Calculated properties

La5YO9 (R3), +3.6% biaxial strain in the (0001) plane by DFT-PBE → strain normal to the (0001) plane -4.426 %
TaMoSe₂Te₂ (P6̄m2, #187), +3.6% biaxial strain in the (0001) plane by rev-vdW-DF2 → strain normal to the (0001) plane -1.976 %
Mg₃P₂ (P3̄m1, #164), +0.5% biaxial strain in the (0001) plane by DFT-PBEsol → strain normal to the (0001) plane -0.321 %
InGa₃N₃Sb (P3m1, #156), +2% biaxial strain in the (0001) plane by rev-vdW-DF2 → strain normal to the (0001) plane -0.681 %
Ga₂AlP₃ (P3m1, #156), +2.4% biaxial strain in the (0001) plane by DFT-PBEsol → strain normal to the (0001) plane -1.121 %
LaLuO₃ (P3m1, #156), +1% biaxial strain in the (0001) plane by DFT-PBEsol → strain normal to the (0001) plane -1.164 %
SiGe (P3m1, #156), +3% biaxial strain in the (0001) plane by DFT-PBEsol → strain normal to the (0001) plane -1.130 %
C₅Si (P3m1, #156), -1.5% biaxial strain in the (0001) plane by DFT-PBEsol → strain normal to the (0001) plane 0.310 %
In₂Al₃N₅ (R3m, #160), +1% biaxial strain in the (0001) plane by DFT-PBEsol → strain normal to the (0001) plane -0.481 %
InGaNAs (P3m1, #156), +0.8% biaxial strain in the (0001) plane by DFT-PBEsol → strain normal to the (0001) plane -0.624 %
Sc₂Ge₂Te₅ (P3̄m1, #164), -0.8% biaxial strain in the (0001) plane by rev-vdW-DF2 → strain normal to the (0001) plane 0.552 %
BaSrTi2O6 (R3m), -0.8% biaxial strain in the (0001) plane by DFT-PBE → strain normal to the (0001) plane 0.298 %
Sn3GeS2Se6 (P-3m1), +1.6% biaxial strain in the (0001) plane by PBE+D3(BJ) → strain normal to the (0001) plane -1.936 %
nitratine (NaNO₃), -2% biaxial strain in the (0001) plane by DFT-PBE → strain normal to the (0001) plane 2.321 %
ilmenite-type MnSnO3 (R-3), -1.5% biaxial strain in the (0001) plane by DFT-r2SCAN → strain normal to the (0001) plane 1.562 %
Mo₄S₇Se (P3m1, #156), -1% biaxial strain in the (0001) plane by PBE+D3(BJ) → strain normal to the (0001) plane 0.357 %
Zn2HfSnO6 (R3), -2% biaxial strain in the (0001) plane by DFT-PBEsol (remark: doubtful) → strain normal to the (0001) plane 1.947 %
ZrSiC2 (P3m1), +0.8% biaxial strain in the (0001) plane by DFT-r2SCAN → strain normal to the (0001) plane -0.394 %
Li₇TaO₆ (R3, #146), +1% biaxial strain in the (0001) plane by DFT-PBE → strain normal to the (0001) plane -0.686 %
CdZnSn₂O₆ (R3, #146), +0.5% biaxial strain in the (0001) plane by DFT-PBEsol → strain normal to the (0001) plane -0.503 %
CoPtCu (P3m1, #156), +1.5% biaxial strain in the (0001) plane by DFT-PBE → strain normal to the (0001) plane -1.029 %
CdZnO2 (P3m1), -0.75% biaxial strain in the (0001) plane by DFT-PBE → strain normal to the (0001) plane 0.610 %
InGa₃B₄O₁₂ (R32, #155), -0.8% biaxial strain in the (0001) plane by DFT-PBE → strain normal to the (0001) plane 0.638 %
ScGe₂SbS₅ (P3m1, #156), +1% biaxial strain in the (0001) plane by rev-vdW-DF2 → strain normal to the (0001) plane -0.727 %
MgZn₅O₆ (P3m1, #156), +2% biaxial strain in the (0001) plane by DFT-PBE → strain normal to the (0001) plane -1.971 %
Co₂Ni₃Cu₂ (R3m, #160), -3% biaxial strain in the (0001) plane by DFT-PBE → strain normal to the (0001) plane 1.792 %
WSSe (P3̄m1, #164), +3% biaxial strain in the (0001) plane by PBE+D3(BJ) → strain normal to the (0001) plane -1.024 %
Ta₄MnS₈ (P6₃/mmc, #194), +1.2% biaxial strain in the (0001) plane by DFT-PBE → strain normal to the (0001) plane -0.492 %
Cd₂SeTe (R3m, #160), -2% biaxial strain in the (0001) plane by DFT-PBE → strain normal to the (0001) plane 1.609 %
MnFeCo4Ni2 (P3m1), +1% biaxial strain in the (0001) plane by DFT-PBEsol → strain normal to the (0001) plane -0.541 %
In₂AlAsSb₂ (P3m1, #156), +1.6% biaxial strain in the (0001) plane by DFT-PBEsol → strain normal to the (0001) plane -0.968 %
HfSeS (P3̄m1, #164), +3% biaxial strain in the (0001) plane by PBE+D3(BJ) → strain normal to the (0001) plane -1.252 %